{"formula": "SiO2(100) (P41212)/rhombohedral RbLuO2(10-14) heterojunction", "xc": "r2SCAN+rVV10 with HSE06 band edges", "valence offset (film less substrate) [eV]": -3.43, "conduction offset (film less substrate) [eV]": -1.04}
{"formula": "tetragonal TeO2(110) with a WC-type MoP(10-10) overlayer", "xc": "r2SCAN+rVV10", "shortest distance across [Å]": 1.51, "interface dipole [eV]": 0.89}